| Formula | Space group | System | Functional | Result |
|---|---|---|---|---|
| BaZnPb2 | I4/mmm | - | MACE-MPA-0 (machine-learned potential) | V/N 31.2 A^3/atom |
| Ga5Al2As4Sb3 | R3m | - | PET-OMAD-S (machine-learned potential) | lowest zone-centre optic mode frequency (negative when imaginary) 29.92 cm-1 |
| ordered Mg2Si0.5Ge0.5O4 | F-43m | +1.5% biaxial strain in the (001) plane | PET-OMAD-S (machine-learned potential) | E_strain 4.092 meV/atom; mean in-plane stress σ∥ (positive = tensile) 4.388 GPa |
| Sn4Si7C | Pm | -1% biaxial strain in the (010) plane | r2SCAN | electronic DOS in a window of about ±0.4 eV centered on the Fermi energy 0.125 states/eV per atom; E_strain 2.284 meV/atom; mean in-plane stress σ∥ (positive = tensile) -1.557 GPa |